{"formula": "europium on top of indium arsenide (100)", "xc": "DFT (r2SCAN)", "interface energy per unit area [J/m²]": -3.58}
{"formula": "WSi2 on SiGe(001)", "xc": "DFT (r2SCAN)", "interface energy per unit area [J/m²]": 1.67}
{"formula": "nickel monosilicide on top of zinc sulfide (001)", "xc": "DFT (r2SCAN)", "interface energy per unit area [J/m²]": 1.54}
{"formula": "Ba on SiGe(001)", "xc": "DFT (r2SCAN)", "interface energy per unit area [J/m²]": -0.774}
{"formula": "Mg on BeTe(001)", "xc": "DFT (r2SCAN)", "interface energy per unit area [J/m²]": -0.505}
{"formula": "AuGa2 on top of Cd2SeTe (001)", "xc": "DFT (r2SCAN)", "interface energy per unit area [J/m²]": 0.595}
{"formula": "calcium on top of SiGe (100)", "xc": "DFT (r2SCAN)", "interface energy per unit area [J/m²]": -0.961}
{"formula": "HfB2 on ZnTe(110)", "xc": "DFT (r2SCAN)", "interface energy per unit area [J/m²]": 1.97}
{"formula": "HfSi2 on InGaAs2(001)", "xc": "DFT (r2SCAN)", "interface energy per unit area [J/m²]": 0.158}
{"formula": "HfB2 on BeTe(001)", "xc": "DFT (r2SCAN)", "interface energy per unit area [J/m²]": 1.87}
{"formula": "hafnium on top of SiGe (100)", "xc": "DFT (r2SCAN)", "interface energy per unit area [J/m²]": -1.05}
{"formula": "Cu on ZnS(001)", "xc": "DFT (r2SCAN)", "interface energy per unit area [J/m²]": 1.05}
{"formula": "TaSi2 on ZnS(110)", "xc": "DFT (r2SCAN)", "interface energy per unit area [J/m²]": 1.45}